DFT results

Formula, Symmetry, System, Functional, Remark, Result
Al(dmap) adsorbed on Al-terminated θ-CuAl2(001) precovered with 2.7 dmap per nm², -, "1.83 nm² cell, dmap: 1-dimethylamino-2-propoxide", optB88-vdW//rev-vdW-DF2, the same calculation in rev-vdW-DF2 missed its lab check on clean surfaces; the surface itself rearranges; the search may have missed a lower arrangement of the layer, "formation energy referenced to solid Al and gas-phase CH4, H2O, NH3 and H2 3.95 eV"
CH2CHC(O)CHCC adsorbate on Rh(211), -, -, RPBE//rev-vdW-DF2, the same calculation in rev-vdW-DF2 missed its lab check, "E_form (ref. CH4(g), H2O(g), H2(g)) 8.43 eV"
Cl on O's site in amorphous InGaZnO4, -, "at an O site originally bonded to Zn at 1.96 Å, In at 2.03 Å, In at 2.08 Å, Fermi level at the conduction band minimum, against ½Cl2 and ½O2", DD-PBE0, "a learned potential made the glass; not checked against measurements; one site in one model; the ion has left its site, so it's more like an interstitial near a neutral vacancy", energy required to form the defect in charge state -1 1.11 eV
"SiBr2N(CH3)2/ScSi(010) (Sc/Si-terminated, axis convention c < a < b)", -, -, rev-vdW-DF2, "this method missed its lab check; some starts fell apart, so it may be short-lived", "E_f vs. CH4(g), NH3(g), SiH4(g), HBr(g) and H2(g) -2.29 eV"
CH3C(CH2)C(C)CH2 adsorbed on Ru(10-15), -, -, rev-vdW-DF2, this method missed its lab check, "formation energy (reference species: CH4(g), H2(g)) 3.50 eV"
"H2O impurity (one molecule, intact or as two OH) in amorphous 10:1:1 In-Ga-Zn oxide", -, "at a site beside a void where it rests at charge 0 as two hydroxyls, with O bonded to Zn at 2.11 Å, In at 2.16 Å, In at 2.26 Å, and O bonded to Zn at 2.10 Å, In at 2.14 Å, In at 2.39 Å, Fermi level at the conduction band minimum, against water vapour", DFT (r2SCAN), "a learned potential made the glass; not checked against measurements, and a related check on crystals missed; without dispersion; one site in one model", energy required to form the defect in charge state 0 -1.32 eV
CH2NH2 adsorbed on Al/Ni-terminated NiAl(110), -, -, r2SCAN+rVV10//rev-vdW-DF2, the same calculation in rev-vdW-DF2 missed its lab check, "E_form (ref. CH4(g), NH3(g), H2(g)) 0.89 eV"
CH3C(CH2)CH2 adsorbed on Al/Sc-terminated Al3Sc(111), -, -, optB88-vdW//rev-vdW-DF2, the same calculation in rev-vdW-DF2 missed its lab check, "formation energy (reference species: CH4(g), H2(g)) 2.86 eV"
atomic Si adsorbed on Si-terminated MnP-type RhSi(011) (axes b < a < c), -, -, optB88-vdW//rev-vdW-DF2, the same calculation in rev-vdW-DF2 missed its lab check, "formation energy (reference species: SiH4(g), H2(g)) -0.47 eV"
MoCp2 adsorbed on Mo(110), -, -, RPBE//rev-vdW-DF2, the same calculation in rev-vdW-DF2 missed its lab check, "energy of formation from Mo(s), CH4(g) and H2(g) 11.62 eV"
an O vacancy near the interface of HfO2 on Si(001), -, "5.3 Å into the amorphous HfO2 from interface 1, the upper (001) face of Si against HfO2, at a site bonded to 3 Hf, Fermi level at the VBM of Si, against O2 molecules", hybrid DFT (HSE06), one site in one model; not checked against measurements, formation energy of the +1 charge state 4.65 eV; formation energy of the 0 charge state 6.31 eV
oxygen interstitial (O_i) in a-In-Ga-Zn-O with In:Ga:Zn = 1:2:1, -, "at a site where it rests at charge 0 as a peroxide ion, with O bonded to Ga at 1.93 Å, Zn at 2.11 Å, and O bonded to Ga at 1.93 Å, In at 2.23 Å, Fermi level at the conduction band minimum, against ½O2", DD-PBE0, "a learned potential made the glass; not checked against measurements, and a related check on crystals missed; one site in one model", energy required to form the defect in charge state 0 1.19 eV; energy required to form the defect in charge state -2 -2.00 eV
Ir(cyclo[CH2CH2CHCHCH2CHCHCH]) adsorbed on Al/Ir-terminated IrAl(110), -, -, rev-vdW-DF2, this method missed its lab check, "energy of formation from Ir(s), CH4(g) and H2(g) 7.50 eV"
CNH adsorbed on Ir(111), -, -, rev-vdW-DF2, this method missed its lab check, "E_form (ref. CH4(g), NH3(g), H2(g)) 1.47 eV"
NbN, P-6m2, "neutral V(N) defect, rich limits set by the pure elements or spontaneous vacancies, ignoring other compounds", optB86b-vdW on r2SCAN geometries, not checked against measurements, E_f (Nb-rich) 1.96 eV; E_f (N-rich) 4.63 eV
CCCCC(ads) on NiSi(111) with Ni/Si termination, -, -, RPBE//rev-vdW-DF2, the same calculation in rev-vdW-DF2 missed its lab check; the surface itself rearranges, "formation energy (reference species: CH4(g), H2(g)) 10.86 eV"